DFT results

r²SCAN predicts that orthorhombic TiSCl (Pmmn, orthorhombic) has a transparency bandwidth above the lowest plasmon energy of 0.00 eV, a hyperbolic bandwidth of 1.41 eV, a chroma √(a*² + b*²) of 5, a L* of 55, an a* (+ red, − green) of -2 and a b* of -5.

r²SCAN gives perovskite SmCrO3 an electron effective mass of 1.15 m_0.

r²SCAN gives tetragonal CaAu4Zn2 (I4/mmm, tetragonal) an E_f of -0.50 eV/atom.

r²SCAN gives CaRh (Pnma) (remark: the magnetic order is undecided) a magnetization M of 0.14 μB/atom.